Computed values

formula & symmetry & system & method & magnetic moment [μB per atom] \\
\hline
VOTe & Cmmm & (100) surface, 12.8 Å film & r²SCAN & 0.41 \\
CoSi$_2$ & - & (111)-oriented film, t ≈ 12 Å, outermost Si atoms replaced with V & GGA-PBEsol & 0.03 \\
(110)-oriented FeGa surface & Pm$\bar{3}$m & slab thickness = 6.1 Å & GGA-PBEsol & 0.93 \\
Fe$_2$CoNi & P4/mmm & - & GGA-PBE & 1.98 \\
As2CrO6 & P-31m & - & PW91 & 0.43 \\
TaTiNb$_2$O$_8$ & Pmmm & - & HSE & 0.11 \\
FeI2 & P-3m1 & sheet, 4 layers & DFT-LDA & 1.33 \\
hcp Gd & P63/mmc & (0001) surface, 5.8 Å film & GGA-PBE & 7.67 \\